DFT results

SevenNet-l3i5 (machine-learned potential) predicts that Hf8SiC3 (R-3m) has a compression modulus of 98 GPa.